DFT results

Task: estimate the r2SCAN+rVV10 result for P21/c Hf₀.₅Zr₀.₅O₂ with 12.5% of the cations replaced by Lu and 12.5% by Ta (stress-free, one quasi-random Hf12Zr12Lu4Ta4O64 cell) (remark: not checked against measurements).
Answer: ΔE vs. Pca2_1 -28.7 meV per formula unit

Q: What does r2SCAN+rVV10 give for germanium-doped monoclinic Hf₀.₅Zr₀.₅O₂, S.G. P21/c, 6.25% cation-site doping, 3.12% of O sites vacant and uncompensated (stress-free, one quasi-random Hf15Zr15Ge2O62 cell) (remark: not checked against measurements)?
A: The ΔE vs. Pca2_1 is -16.7 meV per formula unit.

Task: estimate the HSE06 on r2SCAN+rVV10 geometries result for In-doped tetragonal (P42/nmc) Hf₀.₅Zr₀.₅O₂ with In on 12.5% of cation sites and compensating vacancies on 3.12% of O sites (stress-free, one quasi-random Hf14Zr14In4O62 cell) (remark: the same calculation in r2SCAN+rVV10 missed its lab check).
Answer: ΔE vs. Pca2_1 12.2 meV per formula unit

Q: What does DFT (PBEsol) give for tetragonal (P42/nmc) ZrO₂ co-doped with Gd on 6.25% and Sc on 6.25% of the cation sites, with compensating vacancies on 3.12% of the O sites (stress-free, one quasi-random Zr28Gd2Sc2O62 cell) (remark: the same calculation in r2SCAN+rVV10 missed its lab check; a more distorted form of the stress-free polar phase is lower)?
A: The ΔE vs. Pca2_1 is -21.6 meV per formula unit.

Q: What does r2SCAN+rVV10 give for tetragonal (P42/nmc) Hf₀.₅Zr₀.₅O₂ co-doped with 3.12 at.% Al and 3.12 at.% Ta (cation basis) (stress-free, one quasi-random Hf15Zr15AlTaO64 cell) (remark: this method missed its lab check)?
A: The ΔE vs. Pca2_1 is 35.0 meV per formula unit.

Task: estimate the HSE06 on r2SCAN+rVV10 geometries result for tetragonal (P42/nmc) ZrO2 with Sr on 9.38% of the cation sites and compensating vacancies on 4.69% of the O sites (stress-free, one quasi-random Zr29Sr3O61 cell) (remark: the same calculation in r2SCAN+rVV10 missed its lab check; the tetragonal cell is distorted, and is tetragonal only on average; nearer to cubic than to tetragonal).
Answer: ΔE vs. Pca2_1 -69.3 meV per formula unit

Q: What does r2SCAN+rVV10 give for germanium-doped monoclinic ZrO₂, S.G. P21/c, 6.25% cation-site doping, 1.56% of O sites vacant and uncompensated (stress-free, one quasi-random Zr30Ge2O63 cell) (remark: not checked against measurements)?
A: The ΔE vs. Pca2_1 is -29.5 meV per formula unit.

Task: estimate the DFT-LDA result for orthorhombic antipolar HfO₂ (space group No. 61, Pbca) containing indium on 12.5% and niobium on 12.5% of its cation sites (stress-free, one quasi-random Hf24In4Nb4O64 cell) (remark: not checked against measurements).
Answer: ΔE vs. Pca2_1 -16.1 meV per formula unit